Simulation summary

crystal & symmetry & system & theory & remark & binding energy of the complex (positive if association is favoured) [eV] \\
\hline
Cu & Fm-3m & Zr-C pair (Zr on Cu's site and interstitial C), 108-site supercell, 2.10 Å apart, sharing 4 host neighbours, C beside 5 Cu & r2SCAN meta-GGA & not checked against measurements & 0.506 \\